First-principles data

Crystal, Method, Remark, Activation barrier from the adsorbed reactant [eV]
CH3CNC(ads) → CH2CNC(ads) + H(ads) on the Ru(0001) surface, optB88-vdW//rev-vdW-DF2, the same calculation in rev-vdW-DF2 missed its lab check, 0.45
surface reaction cyclo[C(CH2CH3)CH2CH2CH2CH2CH2](ads) → cyclo[C(CH2CH3)CH2CH2CH2CH2CH](ads) + H(ads) on Mo(111), r2SCAN+rVV10//rev-vdW-DF2, the same calculation in rev-vdW-DF2 missed its lab check, 0.25